First-principles data

Task: estimate the rev-vdW-DF2 result for EtNH2 adsorbed on bare Co(0001) (molecular adsorption, coverage 1.19 nm⁻²).
Answer: shortest N-Co bond length between adsorbate and surface 2.08 angstrom

Task: estimate the HSE06 result for HfO2:Ba,Mo (6.25 and 6.25 cat%, respectively) in the monoclinic P21/c phase (stress-free, Hf28Ba2Mo2O64 SQS supercell, one configuration) (remark: not checked against measurements).
Answer: calculated band gap (counting any defect levels) 3.46 eV